hexagonal La₂O₃, O vacancy defect complexed with N replacing O, charge -1, at a 4-fold site of O and a 6-fold site of O, Cs symmetry by HSE06 at r2SCAN's lattice => average N–La bond length over 4 bonds to the defect N 2.340 Å